Simulation summary

Heusler AlHfCu$_{2}$ by r²SCAN => hyperbolic bandwidth 0.00 eV, CIELAB chroma 15, CIELAB L* 75.3, color coordinate a* 1, CIELAB b* 15, minimum principal-axis plasma energy ħω_p,min 5.83 eV